Lu2TaNbO8 (lutetium tantalum niobium oxide) (Immm), +2.4% strain applied along the [001] axis by r2SCAN → largest Ta–ligand distance in the first coordination shell 2.044 Å, mean transverse strain ε_trans -0.218 %
Ta5NbN6 (tantalum niobium nitride) (Cm), under biaxial strain of +1% in the (010) plane by r2SCAN → largest Ta–ligand distance in the first coordination shell 2.181 Å, (010) out-of-plane strain -0.448 %
TaNbAsP (Pc), +0.8% biaxial strain in the (010) plane by PBE → largest Ta–ligand distance in the first coordination shell 2.630 Å, (010) out-of-plane strain -0.326 %
intermetallic Ta3Mo5 (Pmmm), under biaxial strain of +3% in the (010) plane by r2SCAN → largest Ta–ligand distance in the first coordination shell 3.304 Å, (010) out-of-plane strain -2.858 %
intermetallic TiTaAl4 (Amm2) by PBE → largest Ta–ligand distance in the first coordination shell 3.042 Å
O1 S1 Ta1 (Cmmm), at a pressure of 6 GPa by PBE → largest Ta–ligand distance in the first coordination shell 2.076 Å, relative volume change -3.217 %
TaW3S8 (tantalum tungsten sulfide) (Cm), under biaxial strain of +2% in the (100) plane by PBE+D3(BJ) → largest Ta–ligand distance in the first coordination shell 2.485 Å, (100) out-of-plane strain -0.737 %
LaYTa2O8 (lanthanum yttrium tantalum oxide) (P2), under biaxial strain of +0.8% in the (001) plane by PBE → largest Ta–ligand distance in the first coordination shell 2.233 Å, (001) out-of-plane strain -0.549 %
NaTa3O8 (sodium tantalum oxide) (Pmmn), -1.2% strain applied along the [010] axis by PBEsol → largest Ta–ligand distance in the first coordination shell 2.023 Å, mean transverse strain ε_trans 0.388 %
intermetallic Li2ScTa (Pmm2) by LDA → largest Ta–ligand distance in the first coordination shell 3.087 Å
C1 N1 Ta1 V1 (Pmm2), +1.5% strain applied along the [100] axis by r2SCAN → largest Ta–ligand distance in the first coordination shell 2.252 Å, mean transverse strain ε_trans -0.238 %
intermetallic TaNb3W4Mo4 (Cm), -1.5% strain applied along the [100] axis by PBE → largest Ta–ligand distance in the first coordination shell 2.833 Å, mean transverse strain ε_trans 0.484 %